DFT results

crystal  case  theory  mean length of its Al-Al bonds to the surface (before the kick) [Å]  mean length of its Al-Br bonds to the surface (before the kick) [Å]  Bader charge of the kicked Al (before the kick) [e]  mean Bader charge of the Al bonded to it (before the kick) [e]  mean Bader charge of the Br bonded to it (before the kick) [e]
(110) surface of aluminum, initially bare, with 6.7 bromine atoms added per square nanometer  recoil ejection of Al from the surface, outward kick perpendicular to the surface on the Al atom (7 Al-Al plus 2 Al-Br surface bonds, 2.24 Å below the top atom), 0.90 nm² supercell at 0 K  r2SCAN  2.85  2.65  0.60  0.14  -0.79